* Cs2HgS (Fm-3m): r2SCAN+rVV10 density 5.74 g/cm³, energy relative to competing phases 75 meV/atom, cohesive energy 2.24 eV/atom
* AlV2O4 (I41/amd): r2SCAN+U density 4.53 g/cm³, energy relative to competing phases -47 meV/atom
* Ba3MgTe4 (P21/m): r2SCAN+rVV10 density 5.09 g/cm³, energy relative to competing phases 20 meV/atom, cohesive energy 4.14 eV/atom
* BaPt2O5 (P-3m1): DFT (r2SCAN) density 8.86 g/cm³, energy relative to competing phases 33 meV/atom, cohesive energy 4.74 eV/atom
* Cr2Ge3O10 (Cm): r2SCAN+rVV10 density 5.73 g/cm³, energy relative to competing phases 24 meV/atom, cohesive energy 5.23 eV/atom
* ScZnIn (F-43m): SCAN density 5.96 g/cm³, DOS(E_F) 0.22 per eV per atom
* Li4InO2 (C2/m): DFT (r2SCAN) density 3.72 g/cm³, energy relative to competing phases 134 meV/atom, cohesive energy 3.62 eV/atom, DOS(E_F) 0.11 per eV per atom
* NaFe2Al2H12 (P-4m2): DFT (r2SCAN) density 2.20 g/cm³, energy relative to competing phases 245 meV/atom, cohesive energy 2.58 eV/atom, DOS(E_F) 0.10 per eV per atom
* In2TeO6 (Pbcn), spin-paired calculation: DFT (r2SCAN) density 6.88 g/cm³, cohesive energy 4.23 eV/atom
* NaLuGe (P63/mmc): DFT (r2SCAN) density 6.88 g/cm³, cohesive energy 3.63 eV/atom, DOS(E_F) 0.063 per eV per atom
* Ra3Bi2O6 (Cmcm), spin-paired calculation: DFT (r2SCAN) density 8.82 g/cm³, cohesive energy 4.45 eV/atom
* ScTaO3S (P-1): r2SCAN+rVV10 density 6.29 g/cm³, energy relative to competing phases 98 meV/atom, cohesive energy 6.97 eV/atom